With GFN1-xTB (tight binding), we obtain for CSi3 [P2/m] an average volume per atom of 16 Å^3/atom.
With HSE06, we obtain for InAuZr4 [P2/m] an average volume per atom of 22 Å^3/atom.